First-principles data

* intermetallic IrAl (space group Pm-3m, no. 221), vacancy-mediated bismuth diffusion, on Ir's site, paired with a vacancy of Ir: RPBE on r2SCAN geometries (remark: not checked against measurements; an upper bound; activation energies built on it missed their lab check) migration barrier in all three dimensions 3.62 eV, highest saddle-point energy for solute jumps, relative to the most stable solute–vacancy pair 1.34 eV
* IrO2 (space group P42/mnm), Sb migration by the vacancy mechanism, on Ir's site, paired with a vacancy of Ir: PBEsol on r2SCAN geometries (remark: not checked against measurements; a structure wasn't relaxed in its final electronic state; activation energies built on it missed their lab check) migration barrier in all three dimensions 4.90 eV, highest saddle-point energy for solute jumps, relative to the most stable solute–vacancy pair 3.31 eV
* diffusion of the interstitial O along the coincidence interface of Al3Sc(111) with two sheets of graphene, matched at 3:16 surface cells, rotated by 30°, graphene strained by 1.8% and 1.8%: r2SCAN+rVV10 (remark: the same calculation in r2SCAN missed its lab check; an idealized interface) migration barrier along [10-1] 1.13 eV, migration barrier along [-12-1] 1.13 eV, lowest activation energy for migration along the boundary minus that in the bulk 0.55 eV, migration barrier in the easiest direction minus the bulk's, plus the segregation energy -1.08 eV
* niobium carbide NbC (space group Fm-3m, no. 225), vacancy-mediated osmium diffusion, on Nb's site, paired with a vacancy of Nb: RPBE on r2SCAN geometries (remark: not checked against measurements; the ideal crystal is unstable in this method; activation energies built on it missed their lab check) migration barrier in all three dimensions 4.12 eV, highest saddle-point energy for solute jumps, relative to the most stable solute–vacancy pair 2.78 eV
* niobium boride NbB2 (space group P6/mmm, no. 191), vacancy-mediated manganese diffusion, on Nb's site, paired with a vacancy of Nb: optB86b-vdW on r2SCAN geometries (remark: not checked against measurements; an upper bound; activation energies built on it missed their lab check) activation energy for migration within the (001) plane 5.07 eV, upper bound on the barrier to 3D long-range migration, Em 7.10 eV, highest saddle-point energy for solute jumps, relative to the most stable solute–vacancy pair 2.01 eV
* TiN (space group Fm-3m), Cd migration by the vacancy mechanism, on N's site, paired with a vacancy of N: RPBE on r2SCAN geometries (remark: not checked against measurements; activation energies built on it missed their lab check) migration barrier in all three dimensions 2.96 eV, highest saddle-point energy for solute jumps, relative to the most stable solute–vacancy pair 1.57 eV
* niobium silicide NbSi2 (space group P6_222, no. 180), vacancy-mediated nickel diffusion, on Si's site, paired with a vacancy of Si: optB86b-vdW on r2SCAN geometries (remark: not checked against measurements; activation energies built on it missed their lab check) migration energy along [001] 0.71 eV, upper bound on the barrier to 3D long-range migration, Em 0.95 eV, highest saddle-point energy for solute jumps, relative to the most stable solute–vacancy pair 0.71 eV
* diffusion of the pair of substitutional Si and a vacancy on Ta sites along the (11-22) twin boundary in WC-type TaN: r2SCAN meta-GGA (remark: not checked against measurements) migration barrier along [1-100] 3.16 eV, migration barrier along [11-2-3] 2.56 eV
* titanium boride TiB2 (space group P6/mmm, no. 191), interstitial rhodium (Rh_i) diffusion: r2SCAN meta-GGA (remark: not checked against measurements) activation energy for migration within the (001) plane 0.74 eV, migration barrier in all three dimensions 2.30 eV, true interstitial energy above the ground-state configuration on a host lattice site 0.41 eV, activation energy for migration as a true interstitial, with no stop on a host atom's site 0.34 eV
* intermetallic OsAl (space group Pm-3m, no. 221), vacancy-mediated zirconium diffusion, on Al's site, paired with a vacancy of Al: optB86b-vdW on r2SCAN geometries (remark: not checked against measurements; an upper bound; activation energies built on it missed their lab check) migration barrier in all three dimensions 3.84 eV, highest saddle-point energy for solute jumps, relative to the most stable solute–vacancy pair 3.84 eV
* molybdenum silicide Mo3Si (space group Pm-3n, no. 223), vacancy-mediated rhodium diffusion, on Mo's site, paired with a vacancy of Mo: optB86b-vdW on r2SCAN geometries (remark: not checked against measurements; an upper bound; activation energies built on it missed their lab check) migration energy along [010] 2.81 eV, upper bound on the barrier to 3D long-range migration, Em 2.92 eV, highest saddle-point energy for solute jumps, relative to the most stable solute–vacancy pair 1.91 eV
* diffusion of the interstitial Cu in bulk rock-salt ZrN: RPBE (remark: not checked against measurements) migration energy (Em) 0.70 eV
* IrSi (space group Pnma), Pd migration by the vacancy mechanism, on Si's site, paired with a vacancy of Si, axes b < a < c: PBEsol on r2SCAN geometries (remark: not checked against measurements; an upper bound; activation energies built on it missed their lab check) migration energy along [010] 0.76 eV, upper bound on the barrier to 3D long-range migration, Em 1.95 eV, highest saddle-point energy for solute jumps, relative to the most stable solute–vacancy pair 0.16 eV
* zirconium carbide ZrC (space group Fm-3m, no. 225), interstitial gold (Au_i) diffusion: optB86b-vdW on r2SCAN geometries (remark: not checked against measurements) migration barrier in all three dimensions 3.18 eV, highest saddle-point energy along the Au diffusion path relative to bulk Au 9.86 eV, true interstitial energy above the ground-state configuration on a host lattice site 2.63 eV, activation energy for migration as a true interstitial, with no stop on a host atom's site 0.55 eV
* diffusion of the pair of substitutional As and a vacancy on Si sites in bulk C11b WSi2: RPBE (remark: not checked against measurements) migration energy (Em) 0.91 eV
* Pd2Si (space group P-62m), Co migration by the interstitial mechanism: r2SCAN meta-GGA (remark: not checked against measurements; the whole cell distorts, so it may depend on the cell's size) migration barrier in all three dimensions 1.84 eV, highest saddle-point energy along the Co diffusion path relative to bulk Co 2.65 eV
* titanium aluminum nitride Ti2AlN (space group P6_3/mmc, no. 194), interstitial antimony (Sb_i) diffusion: PBEsol on r2SCAN geometries (remark: not checked against measurements) activation energy for migration within the (001) plane 1.38 eV, upper bound on the barrier to 3D long-range migration, Em 9.22 eV, highest saddle-point energy along the Sb diffusion path relative to bulk Sb 3.52 eV, true interstitial energy above the ground-state configuration on a host lattice site 1.31 eV, activation energy for migration as a true interstitial, with no stop on a host atom's site 11.26 eV
* fluorite CaF2, interstitial silicon (Si_i) diffusion, path: the lowest for long-range travel, charge 0: HSE06 hybrid DFT (remark: not checked against measurements) barrier height for migration 0.41 eV
* intermetallic Ni2Al3 (space group P-3m1, no. 164), vacancy-mediated potassium diffusion, on Al's site, paired with a vacancy of Al: PBEsol on r2SCAN geometries (remark: not checked against measurements; an upper bound; activation energies built on it missed their lab check) activation energy for migration within the (001) plane 3.40 eV, upper bound on the barrier to 3D long-range migration, Em 4.04 eV
* rutile GeO2 (space group P4_2/mnm, no. 136), interstitial palladium (Pd_i) diffusion, path: the lowest for long-range travel along one line, charge 0: DFT (PBEsol) (remark: not checked against measurements) barrier height for migration 0.11 eV
* intermetallic RuAl (space group Pm-3m, no. 221), vacancy-mediated titanium diffusion, starting from Ti on Ru's site and a vacancy of Ru, whose lowest pair has Ti moved to Al's site: optB86b-vdW on r2SCAN geometries (remark: not checked against measurements; an upper bound; activation energies built on it missed their lab check) migration barrier in all three dimensions 2.42 eV, highest saddle-point energy for solute jumps, relative to the most stable solute–vacancy pair 1.75 eV
* AuAl2 (space group Fm-3m), Li migration by the vacancy mechanism, on Al's site, paired with a vacancy of Al: RPBE on r2SCAN geometries (remark: not checked against measurements; activation energies built on it missed their lab check) migration barrier in all three dimensions 0.99 eV, highest saddle-point energy for solute jumps, relative to the most stable solute–vacancy pair 0.55 eV
* TaB2 (space group P6/mmm), Au migration by the interstitial mechanism: RPBE on r2SCAN geometries (remark: not checked against measurements) activation energy for migration within the (001) plane 3.78 eV, upper bound on the barrier to 3D long-range migration, Em 5.14 eV, highest saddle-point energy along the Au diffusion path relative to bulk Au 12.29 eV, true interstitial energy above the ground-state configuration on a host lattice site 4.93 eV, activation energy for migration as a true interstitial, with no stop on a host atom's site 0.24 eV
* diffusion of the W vacancy along the coincidence interface of tetragonal WSi2(110) with N-terminated TiN(111), matched at 4:9 surface cells, rotated by 0.2°, TiN strained by 1.2% and 0.4%: r2SCAN meta-GGA (remark: this method missed its lab check; an idealized interface) migration barrier along [-111] 2.43 eV, lowest activation energy for migration along the boundary minus that in the bulk -3.97 eV, migration barrier in the easiest direction minus the bulk's, plus the segregation energy -6.78 eV
* molybdenum nitride MoN (space group Pnma, no. 62), interstitial tantalum (Ta_i) diffusion, axes b < c < a: RPBE on r2SCAN geometries (remark: not checked against measurements; the perfect host can distort, which makes this less sure) migration energy along [100] 2.26 eV, migration barrier in all three dimensions 2.53 eV, highest saddle-point energy along the Ta diffusion path relative to bulk Ta 8.82 eV, true interstitial energy above the ground-state configuration on a host lattice site 1.75 eV, activation energy for migration as a true interstitial, with no stop on a host atom's site 3.84 eV
* NiAl (space group Pm-3m), V migration by the vacancy mechanism, on Ni's site, paired with a vacancy of Ni: RPBE on r2SCAN geometries (remark: not checked against measurements; an upper bound; activation energies built on it missed their lab check) migration barrier in all three dimensions 2.49 eV, highest saddle-point energy for solute jumps, relative to the most stable solute–vacancy pair 2.13 eV
* nickel silicide NiSi2 (space group Fm-3m, no. 225), vacancy-mediated bismuth diffusion, on Si's site, paired with a vacancy of Si: r2SCAN meta-GGA (remark: not checked against measurements; an upper bound; activation energies built on it missed their lab check) migration barrier in all three dimensions 1.64 eV, highest saddle-point energy for solute jumps, relative to the most stable solute–vacancy pair 0.66 eV
* titanium silicide TiSi (space group Pnma, no. 62), interstitial tantalum (Ta_i) diffusion, axes b < c < a: optB86b-vdW on r2SCAN geometries (remark: not checked against measurements) activation energy for migration within the (100) plane 1.64 eV, migration barrier in all three dimensions 1.70 eV, highest saddle-point energy along the Ta diffusion path relative to bulk Ta 7.02 eV
* diffusion of the interstitial N along the coincidence interface of tetragonal MoSi2(110) with N-terminated TiN(111), matched at 4:9 surface cells, rotated by 0.1°, TiN strained by 0.9% and 0.6%: DFT (PBEsol) (remark: the same calculation in r2SCAN missed its lab check; an idealized interface) migration barrier along [-111] 1.39 eV, migration energy barrier for the in-plane direction perpendicular to [-111] 1.39 eV, lowest activation energy for migration along the boundary minus that in the bulk 0.45 eV, migration barrier in the easiest direction minus the bulk's, plus the segregation energy -2.42 eV
* cubic ZnS, V_Zn-mediated Cu_Zn diffusion, path: the lowest for long-range travel, charge -3: r2SCAN meta-GGA (remark: the pair may not be bound; not checked against measurements) barrier height for migration 1.19 eV, activation volume for migration (positive when the barrier increases with pressure) -1.1 Å3, rate of change of the diffusion barrier with equibiaxial tensile strain in the (001) plane, lowest value over orientations -32 meV/%, strain derivative of the migration barrier for biaxial strain in the (001) plane (tensile positive), maximum over orientations 78 meV/%, minimum strain derivative of the migration barrier over orientations, uniaxial stress along [110] (tensile strain positive) -17 meV/%, maximum strain derivative of the migration barrier over orientations, uniaxial stress along [110] (tensile strain positive) 54 meV/%
* diffusion of the O vacancy along the Σ5 (310)[001] symmetric tilt grain boundary in rock-salt MgO, charge +2: DD-PBE0 (remark: the same calculation in r2SCAN missed its lab check; no finite-size charge correction) migration barrier along [001] 1.58 eV, migration barrier along [1-30] 2.21 eV, lowest activation energy for migration along the boundary minus that in the bulk -0.64 eV
* Os (space group P63/mmc), Ni migration by the vacancy mechanism, on Os's site, paired with a vacancy of Os: optB86b-vdW on r2SCAN geometries (remark: not checked against measurements) activation energy for migration within the (001) plane 2.71 eV, upper bound on the barrier to 3D long-range migration, Em 2.81 eV, highest saddle-point energy for solute jumps, relative to the most stable solute–vacancy pair 1.79 eV, solute–vacancy binding energy (positive = attractive) 0.21 eV